DFT results

Q: What does PBEsol on HSE06 geometries give for a nearest-neighbor N_i–Nb_Hf pair in monoclinic HfO2 (P21/c, no. 14) (charge +1, spin 1/2, about C1 symmetry, nucleus: N with 1 O at 1.33 Å, 1 Nb at 2.09 Å and 2 Hf at 2.21 to 2.46 Å, part of the defect and with the most spin) (remark: this charge is never the stable one; the sign means little, as η is near 1)?
A: The e²Qq/h (¹⁴N) is -4.00 MHz.

Task: estimate the r²SCAN on HSE06 geometries result for a nearest-neighbor V_N–B_Al pair in wurtzite AlN (P63mc, no. 186) (charge +2, spin 1/2, about Cs symmetry, nucleus: N with 4 Al at 1.83 to 1.93 Å, 3.12 Å from the atom with the most spin, mean of 2 alike).
Answer: e²Qq/h (¹⁴N) 0.42 MHz and Voronoi spin population of the atom 0.029 electrons

Q: What does r²SCAN on HSE06 geometries give for C on B's site next to Mg on B's site in h-BN (P63/mmc) (at the measured lattice, charge +1, spin 1/2, about C1 symmetry, nucleus: N with 2 B at 1.42 to 1.43 Å and 1 Mg at 1.97 Å, with the most spin)?
A: The e²Qq/h (¹⁴N) is 2.81 MHz and the Voronoi spin population of the atom is 0.521 electrons.

Q: What does r²SCAN on HSE06 geometries give for Co_Si in Si2N2O (Cmc21, no. 36) (charge 0, spin 5/2, about C1 symmetry, nucleus: N with 2 Si at 1.71 to 1.72 Å and 1 Co at 1.84 Å, 1.84 Å from the atom with the most spin) (remark: the sign means little, as η is near 1)?
A: The e²Qq/h (¹⁴N) is 0.25 MHz.